Computed values

orthorhombic GeSi$_7$C$_2$ (No. 44), +2.25% shear, axes [010] and [001] by r2SCAN → density of states within about 0.2 eV of the Fermi level 0.051 states/eV per atom, energy relative to the unstrained cell 2.785 meV/atom, shear stress 2.514 GPa
rhombohedral Ti$_3$VWN$_5$ (No. 160) by TM → density of states within about 0.2 eV of the Fermi level 0.484 states/eV per atom